Simulation summary

formula  space group  case  method  remark  result
Al (111) [Fm-3m]/In (101) [I4/mmm] stack  -  -  r2SCAN+rVV10  -  work of separation 1.25 J/m²; shortest distance across 2.81 Å; contact potential 0.240 eV
interface between Ta (110) and polar orthorhombic hafnia-type ZrO2 (210)  -  -  r2SCAN+rVV10  this method failed a lab check: a work of adhesion's change between two substrates  work of separation 1.84 J/m²; work of adhesion (at most twice the metal's surface energy) 1.84 J/m²; contact angle 111 degrees
P4mm BaTiO3(210) on Fm-3m Li3Sb(111)  -  -  r2SCAN+rVV10  -  work of separation 1.28 J/m²; shortest distance across 1.89 Å; interface dipole -1.98 eV
MgI2 (0001) [P-3m1]/RbTbS2 (0001) [R-3m]  -  -  r2SCAN+rVV10 with HSE06 band edges  4f levels left out  valence offset (film less substrate) -3.86 eV; conduction offset (film less substrate) -2.85 eV
Ag (111) [Fm-3m]/NaErS2 (0001) [R-3m] stack  -  -  r2SCAN+rVV10  this method failed a lab check: work of separation  work of separation 0.423 J/m²
monoclinic Zr5N2  #15  -  r²SCAN  -  net magnetic moment 0.00 μB/atom
BiCuOTe  P4/nmm  (201) surface  r²SCAN  -  surface energy 0.39 J/m2
BP (110) [F-43m]/CdZnTe2 (100) [P-4m2] [zincblende (110)] stack  -  -  r2SCAN+rVV10  -  work of separation 0.842 J/m²; shortest distance across 2.34 Å; interface dipole 0.820 eV
Pnma Ni2Si(100) on I41/a SrMoO4(112)  -  -  r2SCAN+rVV10  this method failed a lab check: work of separation  work of separation 1.17 J/m²
AlPO4 (0001) [P3_121]/MoSe2 (0001) [P6_3/mmc] stack  -  -  r2SCAN+rVV10  -  work of separation 0.302 J/m²; shortest distance across 2.83 Å; interface dipole 0.687 eV
Fm-3m TiN(100) on Fm-3m Mg2Ge(111)  -  -  r2SCAN+rVV10 with HSE06 band edges  this method failed a lab check: a barrier's change between two metals on one substrate  electron barrier 0.142 eV; hole barrier 0.280 eV
YGaO3/CaTiO3 on YGaO3(001)  -  -  a dielectric-dependent hybrid+SOC  -  hole barrier from the first layer into the second -0.313 eV; calculated first layer's gap 6.49 eV; calculated second layer's gap 3.93 eV
Cu3Au (111) [Pm-3m]/TeO2 (100) [P4_12_12] stack  -  -  r2SCAN+rVV10  this method failed a lab check: work of separation  work of separation 0.540 J/m²
Ac2O3 (0001) [P-3m1]/SiO2 (001) [I-42d]  -  -  r2SCAN+rVV10 with HSE06 band edges  -  valence offset (film less substrate) 2.99 eV; conduction offset (film less substrate) 0.0408 eV
TaRu (101) [P4/mmm]/Rh (110) [Fm-3m] stack  -  -  r2SCAN+rVV10  -  work of separation 5.32 J/m²; shortest distance across 2.41 Å; contact potential 0.0553 eV
Cm ScAl3N4(010) [wurtzite (11-20)] on I-42d CuInSe2(103)  -  -  r2SCAN+rVV10 with HSE06 band edges  -  valence offset (film less substrate) -1.41 eV; conduction offset (film less substrate) 2.89 eV